Formula & Space group & Theory & Result \\
\hline
KZnP & P63/mmc & G0W0 with the Wannier-Mott model (from r²SCAN) & energy of the lowest direct exciton by G0W0 and the Bethe-Salpeter equation 1.85 eV \\
Cs$_{2}$LiRhCl$_{6}$ & P$\bar{3}$m1 & G0W0 with the Bethe-Salpeter equation (from r²SCAN) & energy of the lowest direct exciton by G0W0 and the Bethe-Salpeter equation 1.91 eV; binding energy of the lowest singlet exciton on G0W0's levels 2.32 eV \\
anti-K2NiF4-type Sr$_{4}$P$_{2}$O & - & G0W0 with the Wannier-Mott model (from r²SCAN) & energy of the lowest direct exciton by G0W0 and the Bethe-Salpeter equation 2.43 eV \\
Li$_{2}$NiO$_{3}$ & C2/m & G0W0 with the Bethe-Salpeter equation (from r²SCAN) & energy of the lowest direct exciton by G0W0 and the Bethe-Salpeter equation 1.78 eV; binding energy of the lowest singlet exciton on G0W0's levels 0.87 eV \\
Rb$_{2}$Mg$_{2}$AsP & P4mm & G0W0 with the Wannier-Mott model (from r²SCAN) & energy of the lowest direct exciton by G0W0 and the Bethe-Salpeter equation 2.63 eV \\
HeAlF3 & Pm-3m, No. 221 & G0W0 with the Bethe-Salpeter equation (from r²SCAN) & energy of the lowest direct exciton by G0W0 and the Bethe-Salpeter equation 13.60 eV; calculated binding energy of the exciton that the optical gap counts 2.11 eV \\
Na3Mg2PCl4 & R-3m & G0W0 with the Bethe-Salpeter equation (from r²SCAN) & energy of the lowest direct exciton by G0W0 and the Bethe-Salpeter equation 4.06 eV; calculated binding energy of the exciton that the optical gap counts 0.47 eV \\
LiBeBO$_{3}$ & Cc & G0W0 with the Bethe-Salpeter equation (from r²SCAN) & energy of the lowest direct exciton by G0W0 and the Bethe-Salpeter equation 10.61 eV; calculated binding energy of the exciton that the optical gap counts 0.99 eV \\
RbScS$_{2}$ & R$\bar{3}$m & G0W0 with the Bethe-Salpeter equation (from r²SCAN) & energy of the lowest direct exciton by G0W0 and the Bethe-Salpeter equation 3.93 eV; calculated binding energy of the exciton that the optical gap counts 0.45 eV \\
CsNaSe & P4/nmm & G0W0 with the Bethe-Salpeter equation (from r²SCAN) & energy of the lowest direct exciton by G0W0 and the Bethe-Salpeter equation 3.85 eV; calculated binding energy of the exciton that the optical gap counts 0.30 eV \\
Cs$_{2}$MgH$_{4}$ & I4/mmm & G0W0 with the Bethe-Salpeter equation (from r²SCAN) & energy of the lowest direct exciton by G0W0 and the Bethe-Salpeter equation 4.86 eV; calculated binding energy of the exciton that the optical gap counts 0.57 eV \\
CaTi$_{2}$N$_{2}$Cl$_{4}$ & C2/m & G0W0 with the Bethe-Salpeter equation (from r²SCAN) & energy of the lowest direct exciton by G0W0 and the Bethe-Salpeter equation 2.84 eV; calculated binding energy of the exciton that the optical gap counts 0.97 eV \\
Cs$_{2}$SbBrCl$_{4}$ & I4mm & G0W0 with the Bethe-Salpeter equation (from r²SCAN) & energy of the lowest direct exciton by G0W0 and the Bethe-Salpeter equation 3.96 eV; calculated binding energy of the exciton that the optical gap counts 1.53 eV \\
LiZn$_{2}$AlS$_{4}$ & I$\bar{4}$ & G0W0 with the Wannier-Mott model (from r²SCAN) & energy of the lowest direct exciton by G0W0 and the Bethe-Salpeter equation 4.60 eV \\
α-SrCN2 & Pnma & G0W0 with the Bethe-Salpeter equation (from r²SCAN) & energy of the lowest direct exciton by G0W0 and the Bethe-Salpeter equation 5.31 eV; calculated binding energy of the exciton that the optical gap counts 1.26 eV \\
LuB$_{3}$O$_{6}$ & Pca2$_{1}$ & G0W0 with the Bethe-Salpeter equation (from r²SCAN) & energy of the lowest direct exciton by G0W0 and the Bethe-Salpeter equation 7.74 eV; calculated binding energy of the exciton that the optical gap counts 1.31 eV \\
NaInS$_{2}$ & R$\bar{3}$m & G0W0 with the Bethe-Salpeter equation (from r²SCAN) & energy of the lowest direct exciton by G0W0 and the Bethe-Salpeter equation 3.30 eV; calculated binding energy of the exciton that the optical gap counts 0.24 eV \\
Lu2Hf4O11 & Cm & G0W0 with the Bethe-Salpeter equation (from r²SCAN) & energy of the lowest direct exciton by G0W0 and the Bethe-Salpeter equation 6.17 eV; calculated binding energy of the exciton that the optical gap counts 0.64 eV \\
RaNiO$_{2}$ & Cmcm & G0W0 with the Bethe-Salpeter equation (from r²SCAN) & energy of the lowest direct exciton by G0W0 and the Bethe-Salpeter equation 1.73 eV; binding energy of the lowest singlet exciton on G0W0's levels 0.82 eV \\
antifluorite Rb$_{2}$S & - & G0W0 with the Bethe-Salpeter equation (from r²SCAN) & energy of the lowest direct exciton by G0W0 and the Bethe-Salpeter equation 3.61 eV; calculated binding energy of the exciton that the optical gap counts 0.63 eV \\
Cs2Li2TiO4 & P-1 & G0W0 with the Bethe-Salpeter equation (from r²SCAN) & energy of the lowest direct exciton by G0W0 and the Bethe-Salpeter equation 5.30 eV; calculated binding energy of the exciton that the optical gap counts 1.31 eV \\
Bi$_{2}$Sn$_{2}$Se$_{2}$S$_{3}$ & P$\bar{3}$m1 & G0W0 with the Wannier-Mott model (from r²SCAN) & energy of the lowest direct exciton by G0W0 and the Bethe-Salpeter equation 0.62 eV \\
Ba$_{2}$NH & R$\bar{3}$m & G0W0 with the Bethe-Salpeter equation (from r²SCAN) & energy of the lowest direct exciton by G0W0 and the Bethe-Salpeter equation 1.88 eV; calculated binding energy of the exciton that the optical gap counts 0.48 eV \\
ZrNBr & R-3m & G0W0 with the Bethe-Salpeter equation (from r²SCAN) & energy of the lowest direct exciton by G0W0 and the Bethe-Salpeter equation 2.73 eV; calculated binding energy of the exciton that the optical gap counts 0.36 eV \\